Calculated properties

Within r²SCAN+rVV10//rev-vdW-DF2, the reaction Ru(hfac)2(CO)2* + O* → Ru(hfac)(CO)2* + CF3C(O)2CHC(CF3)O* on Ru(0001) (hfac: hexafluoroacetylacetonate) (remark: this method puts whole depositions too far uphill) is found to have an energy of reaction with all species adsorbed separately of -0.38 eV.

The reaction PhPO3H2 → C6H6O3P* + H* (by O-H scission; PhPO3H2 = phenylphosphonic acid) on clean (110) surface of molybdenum (supercell area of 1.12 nm²) was studied in RPBE//r²SCAN+rVV10 (remark: not checked against measurements), where its energy change of reaction from isolated reactants to adsorbed products equals -3.14 eV.